First-principles data

Crystal & System & Theory & Remark & Binding energy (positive if bound) relative to interstitial H 7.3 Å into the bixbyite In2O3 (Fermi level at the VBM of bixbyite In2O3) [eV] & Binding energy (positive if bound) relative to interstitial H 7.3 Å into the bixbyite In2O3 (Fermi level at mid-gap of bixbyite In2O3) [eV] & Binding energy (positive if bound) relative to interstitial H 7.3 Å into the bixbyite In2O3 (Fermi level at the CBM of bixbyite In2O3) [eV] \\
\hline
Si on In's site with added H near the interface of amorphous Al2O3 on bixbyite In2O3(001) & 3.7 Å into the bixbyite In2O3 from interface 1 & HSE & one site in one model; not checked against measurements & 0.28 & 0.28 & 0.28 \\